formula & system & method & remark & result \\
\hline
the reaction Ti(N(CH3)2)3(Cp)* + H* → Ti(N(CH3)2)2(Cp)* + HN(CH3)2* on Si/Ti-terminated C54-TiSi2(131) (axes a < b < c) & - & harmonic transition-state theory on optB88-vdW//rev-vdW-DF2 & the same calculation in rev-vdW-DF2 missed its lab check on barriers; an adsorbate's ring lies on the surface, and has nearly left its metal; only an estimate, as no saddle converged & log10 of the forward rate constant in s⁻¹ at 200 °C, per site at unit coverages 1.3; log10 of the forward rate constant in s⁻¹ at 300 °C, per site at unit coverages 3.3; log10 of the forward rate constant in s⁻¹ at 400 °C, per site at unit coverages 4.7 \\
reaction Ir(Me-amd)(CO)2* → Ir(Me-amd)(CO)* + CO* on Ir(111) precovered with 7.4 O per nm² & 1.61 nm² cell, Me-amd: N,N'-dimethylacetamidinate & harmonic transition-state theory on optB88-vdW//rev-vdW-DF2 & the same calculation in rev-vdW-DF2 missed its lab check on clean surfaces' barriers; the barrier may be too high, as the path starts above the reactants' lowest state; may be too fast, as any rise to the separated fragments isn't counted & 200 °C forward rate constant, log10(k/s⁻¹) 5.3; 300 °C forward rate constant, log10(k/s⁻¹) 6.6; 400 °C forward rate constant, log10(k/s⁻¹) 7.6; log10 γ (reaction probability per gas-phase collision with the surface, no blocking by the layer, 300 °C) 0.0 \\
surface reaction CH₃OH_ads → CH₃O_ads + H_ads on Mo(110) with 2.9 × 10¹⁴ cm⁻² of preadsorbed (CH₃)₃CN & in-plane cell area 1.75 nm² & harmonic transition-state theory on RPBE//rev-vdW-DF2 & the reactant is unbound in this method, so this means little & 200 °C forward rate constant, log10(k/s⁻¹) 11.3; 300 °C forward rate constant, log10(k/s⁻¹) 11.6; 400 °C forward rate constant, log10(k/s⁻¹) 11.8 \\
CH₃CH(CH₃)NC(CH₃)NC(CH₃)CH₃(a) → CH₃CH(CH₂)NC(CH₃)NC(CH₃)CH₃(a) + H(a) on the Al-terminated (100) face of NiAl & - & harmonic transition-state theory on r2SCAN+rVV10//rev-vdW-DF2 & the same calculation in rev-vdW-DF2 missed its lab check on barriers & 200 °C forward rate constant, log10(k/s⁻¹) 1.8; 300 °C forward rate constant, log10(k/s⁻¹) 3.5; 400 °C forward rate constant, log10(k/s⁻¹) 4.7; log10(k_rev/s⁻¹) at 300 °C, per site at unit coverages -2.6; reactive sticking coefficient at 300 °C (log10) 0.0 \\
the reaction Ru(cymene)(chd)* + O* → Ru(cyclo[CH2CHCHCHCHCH])(cymene)* + OH* on Ru(0001) precovered with 7.5 O per nm² & 1.59 nm² cell, chd: 1,3-cyclohexadiene, cymene: p-cymene & harmonic transition-state theory on optB88-vdW//rev-vdW-DF2 & the same calculation in rev-vdW-DF2 missed its lab check on clean surfaces' barriers; includes a transfer of charge that depends on the cell, and is probably overstated; may be too fast, as any rise to the separated fragments isn't counted & log10 of the forward rate constant in s⁻¹ at 200 °C, per site at unit coverages 7.5; log10 of the forward rate constant in s⁻¹ at 300 °C, per site at unit coverages 8.3; log10 of the forward rate constant in s⁻¹ at 400 °C, per site at unit coverages 8.9 \\
the reaction CH3F* → CH3* + F* on Al/Cu-terminated θ-CuAl2(101) & - & harmonic transition-state theory on optB88-vdW//rev-vdW-DF2 & the same calculation in rev-vdW-DF2 missed its lab check on barriers & 200 °C forward rate constant, log10(k/s⁻¹) 9.2; 300 °C forward rate constant, log10(k/s⁻¹) 9.8; 400 °C forward rate constant, log10(k/s⁻¹) 10.2; log10(k_rev/s⁻¹) at 300 °C, per site at unit coverages -9.7; reactive sticking coefficient at 300 °C (log10) -2.2 \\
reaction Mo((CH3)3CN)(N(CH3)2)* → Mo(N(CH3)2)* + (CH3)3CN* on Mo/Si-terminated tetragonal MoSi2(110) & - & harmonic transition-state theory on r2SCAN+rVV10//rev-vdW-DF2 & the same calculation in rev-vdW-DF2 missed its lab check on barriers; no saddle, and the path may rise further & 200 °C forward rate constant, log10(k/s⁻¹) 3.6; 300 °C forward rate constant, log10(k/s⁻¹) 5.2; 400 °C forward rate constant, log10(k/s⁻¹) 6.3; log10(k_rev/s⁻¹) at 300 °C, per site at unit coverages 7.0 \\
the reaction RhH(PF3)4* → RhH(PF3)3* + PF3* on Rh(111) precovered with 5.7 NH per nm² & 1.57 nm² cell & harmonic transition-state theory on optB88-vdW//rev-vdW-DF2 & the same calculation in rev-vdW-DF2 missed its lab check on clean surfaces' barriers; an adsorbed state may be short-lived; may be too fast, as any rise to the separated fragments isn't counted & 200 °C forward rate constant, log10(k/s⁻¹) 11.1; 300 °C forward rate constant, log10(k/s⁻¹) 11.3; 400 °C forward rate constant, log10(k/s⁻¹) 11.5 \\
the reaction SiHCl3* → SiHCl2* + Cl* on Si-terminated NbSi2(10-12) precovered with 7.8 CH3 per nm² & 1.53 nm² cell & harmonic transition-state theory on optB88-vdW//rev-vdW-DF2 & the same calculation in rev-vdW-DF2 missed its lab check on clean surfaces' barriers; the surface itself rearranges; the barrier may be too high, as the path starts above the reactants' lowest state; the layer rearranges into a higher form than its reference, and a lower one may exist; may include a further rebuilding of the surface; the barrier may be too low, as DFT didn't follow the whole path & 200 °C forward rate constant, log10(k/s⁻¹) -14.5; 300 °C forward rate constant, log10(k/s⁻¹) -9.7; 400 °C forward rate constant, log10(k/s⁻¹) -6.4; log10(k_rev/s⁻¹) at 300 °C, per site at unit coverages -10.5 \\
cyclo[CH(SiI₂)CHCHCHCH]* → (Cp)* + SiI₂* step on an Si-terminated ZrSi₂(021) slab in the c < a < b setting & - & harmonic transition-state theory on rev-vdW-DF2 & this method missed its lab check on barriers; the barrier may be far too high, as the top wasn't joined to the reactant; no saddle, as the path falls straight to the products & 200 °C forward rate constant, log10(k/s⁻¹) 11.3; 300 °C forward rate constant, log10(k/s⁻¹) 11.8; 400 °C forward rate constant, log10(k/s⁻¹) 12.2; log10(k_rev/s⁻¹) at 300 °C, per site at unit coverages 6.4 \\
reaction CH3NC* → CH3N* + C* on Sc/Si-terminated ScSi(010) (axes c < a < b) & - & harmonic transition-state theory on rev-vdW-DF2 & this method missed its lab check on barriers & 200 °C forward rate constant, log10(k/s⁻¹) 0.1; 300 °C forward rate constant, log10(k/s⁻¹) 2.3; 400 °C forward rate constant, log10(k/s⁻¹) 3.8; log10(k_rev/s⁻¹) at 300 °C, per site at unit coverages 7.2 \\
Si(CH₃)₂(CHCH₂)* dissociating to Si(CH₃)(CHCH₂)* + CH₃* on Al/Cu-terminated η2 CuAl(001) in the b < c < a axis convention & - & harmonic transition-state theory on optB88-vdW//rev-vdW-DF2 & the same calculation in rev-vdW-DF2 missed its lab check on barriers; the saddle has no imaginary mode on a rigid slab; the surface itself rearranges & 200 °C forward rate constant, log10(k/s⁻¹) 1.3; 300 °C forward rate constant, log10(k/s⁻¹) 3.3; 400 °C forward rate constant, log10(k/s⁻¹) 4.8; log10(k_rev/s⁻¹) at 300 °C, per site at unit coverages 4.4 \\
reaction CoH(PF₃)₄* → Co(PF₃)₄* + H* on Si-terminated CoSi₂(111) precovered with 8.1 H per nm² & in-plane cell area 1.49 nm² & harmonic transition-state theory on rev-vdW-DF2 & this method missed its lab check on clean surfaces' barriers; the layer has a lower arrangement that the search missed; may be too fast, as any rise to the separated fragments isn't counted & 200 °C forward rate constant, log10(k/s⁻¹) 10.6; 300 °C forward rate constant, log10(k/s⁻¹) 11.1; 400 °C forward rate constant, log10(k/s⁻¹) 11.4; log10 γ (reaction probability per gas-phase collision with the surface, no blocking by the layer, 300 °C) -0.6 \\
reaction Ni(CH2CHCH2)(Cp)* → Ni(CH2CCH2)(Cp)* + H* on Ni-terminated δ-Ni2Si(100) (axes b < a < c) precovered with 7.6 H per nm² & in-plane cell area 1.05 nm² & harmonic transition-state theory on rev-vdW-DF2 & this method missed its lab check on clean surfaces' barriers; the layer rearranges into a higher form than its reference, and a lower one may exist; an adsorbate's ring lies on the surface, and has nearly left its metal; the surface itself rearranges; only an estimate, as no saddle converged; may be too fast, as any rise to the separated fragments isn't counted & 200 °C forward rate constant, log10(k/s⁻¹) 4.5; 300 °C forward rate constant, log10(k/s⁻¹) 6.1; 400 °C forward rate constant, log10(k/s⁻¹) 7.2 \\
cleavage of SiH₃Cl* into SiH₂Cl* and H* on NiSi(111) with Ni/Si termination and 1.9 preadsorbed Cp per nm² & in-plane cell area 1.54 nm² & harmonic transition-state theory on RPBE//rev-vdW-DF2 & an adsorbed state may be short-lived; the surface itself rearranges; the reactant is unbound in this method, so this means little & 200 °C forward rate constant, log10(k/s⁻¹) 11.0; 300 °C forward rate constant, log10(k/s⁻¹) 11.2; 400 °C forward rate constant, log10(k/s⁻¹) 11.4 \\
reaction Al(CH3CH(CH2)CH3)(acac)* → Al(acac)* + CH3CH(CH2)CH3* on Al-terminated Ni2Al3(10-11) & acac: acetylacetonate & harmonic transition-state theory on optB88-vdW//rev-vdW-DF2 & the same calculation in rev-vdW-DF2 missed its lab check on barriers & 200 °C forward rate constant, log10(k/s⁻¹) -0.9; 300 °C forward rate constant, log10(k/s⁻¹) 1.6; 400 °C forward rate constant, log10(k/s⁻¹) 3.3; log10(k_rev/s⁻¹) at 300 °C, per site at unit coverages 3.8 \\
reaction Ru(chd)(CO)3* → Ru(CO)3* + chd* on Al-terminated RuAl(100) precovered with 22.3 Ru per nm² & 1.61 nm² cell, chd: 1,3-cyclohexadiene & harmonic transition-state theory on RPBE//rev-vdW-DF2 & the surface itself rearranges; may include the slab's own magnetism; the layer rearranges into a higher form than its reference, and a lower one may exist; an adsorbate's ring lies on the surface, and has nearly left its metal; it may split as it lands; the barrier may be too high, as the path starts above the reactants' lowest state; the program warned about an electronic state; the search may have missed a lower arrangement of the layer; may be too fast, as any rise to the separated fragments isn't counted & 200 °C forward rate constant, log10(k/s⁻¹) 11.2; 300 °C forward rate constant, log10(k/s⁻¹) 11.5; 400 °C forward rate constant, log10(k/s⁻¹) 11.8 \\